- OH-terminated α-cristobalite SiO2(101) with 4.9 single Si-OH groups per nm², band of the Hf-Cl stretch of Cl bonded to Hf (the higher in wavenumber of 2 such; one mode per cell) at the reacting site after the step O-HfCl3* + N2H4 → O-HfCl2(NHNH2)* + HCl (earlier: HfCl4 binds at O-H and loses Cl as HCl), 1.6 nm² per periodic cell: r2SCAN+rVV10 (remark: the product may have lower forms; less sure, as it couples to atoms that were held) share of the named motion in the band 68 %